Q: What does HSE06 on r2SCAN geometries give for a Zn atom (bonded to 4 O; 3.48 Å from the defect) at interstitial H (charge -1; as H on metal; nearest metals Ga at 1.6 Å, Zn at 2.4 Å, Ga at 3.0 Å, Ga at 3.2 Å and Zn at 3.3 Å) in amorphous Ga-Zn mixed oxide with a molar Ga-to-Zn ratio of 1:1 (remark: such values missed their lab check; a learned potential made the glass; usually not the lowest form at this charge)?
A: The C_Q(⁶⁷Zn) is -15.0 MHz.

Q: What does DD-RSH-CAM give for $\mathrm{B_{Hf}}$ in tetragonal HfSiO$_{4}$ [I4$_{1}$/amd] (remark: this method missed its lab check on levels)?
A: The emission FWHM at 300 K for electron capture in charge state 0 is 0.91 eV.

Task: estimate the HSE06 ΔSCF on r2SCAN+rVV10 geometries result for an O atom (in AlCl3HHfO2; bonded to Al and Hf) of the adsorbed product of the step Al-O-H* + HfCl4 → Al-O-HfCl3* + HCl (earlier: AlMe3 monomer binds at O-H and loses Me as CH4, then H2O replaces the grafted group's Me with OH, releasing CH4 (twice)) on α-cristobalite SiO2(101) with 4.9 single silanols per nm² (coverage 0.61 per nm²) (remark: its lab check passed, but had no case like this; the product may have lower forms).
Answer: O 1s binding energy (referenced to the vacuum level of the adsorbate-free surface, calibrated to one measured line) 536.54 eV and O 1s relative binding energy (substrate line set to zero) -1.41 eV

Q: What does DLPNO-CCSD(T)/CBS//B3LYP-D4 plus ωB97M-V/SMD solvation give for the aqueous-phase reaction between CH$_{3}$C(O)OOH and Ge(OH)(GeH$_{3}$)$_{3}$ forming CH$_{3}$COOH and Ge(OH)(GeH$_{3}$)$_{2}$(OGeH$_{3}$) (undissociated solutes at 1 mol L⁻¹ in pure water, no explicit solvent molecules) (remark: checked against only a few measurements)?
A: The free energy of reaction ΔG$_{r}$ (T = 25 °C) is -369.4 kJ/mol.

Q: What does rev-vdW-DF2 give for an ordered monolayer of the phosphonic acid C11H25O3P (R-PO(OH)2 → RPO3H* + H*, R = undecyl, H* on a surface anion) on bare (101) surface of anatase TiO$_{2}$ (remark: this kind of calculation missed its lab check; at one density or more, protons moved, so the layer isn't quite the equation's product)?
A: The grafting density giving the lowest per-molecule energy (of 2.58, 3.45 and 5.17) is 2.58 molecules/nm².

Q: What does optB88-vdW//rev-vdW-DF2 give for the reaction Ru(C6H6)* + O* → Ru* + cyclo[CH(O)CHCHCHCHCH]* on Ru(10-15) (remark: this method puts whole depositions too far uphill)?
A: The reaction energy E$_{rxn}$, non-interacting separate adsorbates is 1.60 eV.

Q: What does LAK on r2SCAN geometries give for an In atom (bonded to 5 O; to 6 O without the defect; 3.28 Å from the defect) at interstitial H (charge -1; as H on metal; nearest metals Zn at 1.7 Å, In at 1.8 Å, Zn at 3.0 Å, In at 3.2 Å and In at 3.3 Å) in amorphous In-Zn mixed oxide with a molar In-to-Zn ratio of 2:1 (remark: such values missed their lab check, which had only other elements; a learned potential made the glass; usually not the lowest form at this charge)?
A: The C_Q (e²qQ/h) of ¹¹⁵In is -250 MHz.

Q: What does ωB97M-V//ωB97X-D3(BJ) give for gaseous MoCp(CO)3 (name: tricarbonyl(cyclopentadienyl)molybdenum)?
A: The weight of Mo-centered 4d orbitals in the relaxed anion's excess-electron orbital is 58 %, the weight of C-centered 2p orbitals in the relaxed anion's excess-electron orbital is 22 %, the weight of O-centered 2p orbitals in the relaxed anion's excess-electron orbital is 18 % and the rms radius of the added electron's orbital at the anion equilibrium geometry is 1.9 Å.

Task: estimate the r2SCAN+rVV10 on rev-vdW-DF2 geometries result for an ordered monolayer of the amine C10H6F17N (R-NH2 → RNH2*, R = 1H,1H,2H,2H-perfluorodecyl) on clean α-Al$_{2}$O$_{3}$(0001) surface (1-molecule cell, 2.56 molecules/nm²) (remark: not checked against measurements).
Answer: reaction energy per molecule relative to the uncoated surface and gas-phase molecules (negative = favorable) -2.78 eV

Task: estimate the ωB97M-V/SMD//B3LYP-D4 with 12 explicit outer waters result for the aqueous equilibrium [RuO3(OH)(H2O)] ⇌ [RuO4]⁻ + H2O + H⁺ (remark: this method missed its lab check; the method's mean absolute error on like measurements is 1.6 log units; spin-contaminated).
Answer: ionisation constant pKa at 25 °C 1.7 and standard free energy of reaction (ΔG°_r, 25 °C) 9.6 kJ/mol

Task: estimate the r2SCAN+rVV10 result for a free-standing (110) slab of tetragonal (P42/nmc) ZrO$_{2}$ with 6 cation layers (reference cell for hkl: 3.6 × 3.6 × 5.2 Å, adsorbate loading per face: 4 H$_{2}$O per 26 Å²) (remark: this method missed its lab check).
Answer: surface energy γ (mean of both faces, relative to the crystal and free H2O at 0 K) -1.15 J/m^2 and adsorption energy per H$_{2}$O relative to the bare film (negative if favorable) -1.355 eV

Q: What does PBE0-D3(BJ) on r2SCAN+rVV10 geometries give for one N2 molecule in amorphous-phase Si$_{3}$N$_{4}$ (most favorable site in one cell, center to nearest glass atom 2.43 Å before insertion, shortest contact after insertion 2.16 Å for N–Si) (remark: not checked against measurements; a learned potential made the glass; for the intact gas, which may also react with the glass)?
A: The dissolution energy (referenced to the free gas, negative if favorable) is 1.21 eV.